Calculations on Ti$_4$C$_3$ (#12) with r²SCAN yield a modulus of elasticity in shear of 134 GPa, an elastic modulus of 328 GPa, a Poisson ratio (ν) of 0.23, a density ρ of 4.68 g/cc, a bulk modulus B of 202 GPa and a universal elastic anisotropy (A$_U$) of 0.07. Calculations on CrTaMoO6 (C2/c) with r2SCAN+U yield a m$_h$* (12° from c) of 1.4 mₑ, a hole eff. mass (b direction) of 2.0 mₑ and a valence-band hole effective mass at an angle of 12° to the reciprocal axis a* of 9.0 mₑ. Calculations on YRhCuGe$_2$ (#119) with r²SCAN (remark: metallic, and in good metals electrons carry most of the heat) yield a B/G ratio of 2.77, a longitudinal wave speed c$_L$ of 4.90 km/s, a transverse acoustic velocity of 2.42 km/s, a mean sound speed of 2.72 km/s, a Θ$_D$ of 314 K and a minimal lattice thermal conductivity (k$_{min}$) of 0.81 W/(m·K). With r²SCAN, we obtain for TiTaGaN (#187) (remark: metallic, and in good metals electrons carry most of the heat) a B/G ratio of 1.84, a longitudinal wave speed c$_L$ of 5.91 km/s, a transverse acoustic velocity of 3.32 km/s, a mean sound speed of 3.69 km/s, a Θ$_D$ of 464 K and a minimal lattice thermal conductivity (k$_{min}$) of 1.2 W/(m·K). Calculations on the Mössbauer signal from 189Os nuclei in Sc$_3$OsZn$_2$ (#65) with r²SCAN yield an Os isomer shift relative to a ¹⁸⁹Ir source of -1.34 mm/s. Calculations on Hf$_2$RhZn (#123) with r²SCAN yield a DOS at the Fermi level (SOC included) of 0.59 per eV per atom and a cohesive energy with SOC of 5.23 eV atom⁻¹. With HSE06, we obtain for YNb$_4$N$_6$ (#63) a calculated band gap of 0.0 eV. Calculations on Ba$_2$AgGa$_3$ (#69) with r²SCAN yield a resistivity–mean free path product along the worst axis of 74.8 ×10⁻¹⁶ Ω m². With r²SCAN, we obtain for Sc$_4$RhAl (#216) a N(E$_F$) of 0.76 per eV per atom. Calculations on Li$_4$Y$_3$SbS$_8$ (#166) with HSE06 yield a calculated E$_g$^SOC of 2.29 eV. With r²SCAN, we obtain for LaRuGe (P4/nmm) a λ at the reflectance dip of 470 nm and a reflectance at the local minimum of the reflection spectrum of 41 %. Calculations on Na$_4$BaP$_2$ (#166) with r2SCAN+rVV10 shifted to the HSE06 gap yield a static index of refraction (electronic only) of 2.66, an ε$_{inf}$ of 7.06, a real refractive index (589 nm) of 3.28, a double refraction at long wavelengths of 0.118, a refractive-index anisotropy at 589 nm of 0.198 and a photon energy at which the direct absorption coefficient reaches 1 μm⁻¹ of 1.65 eV.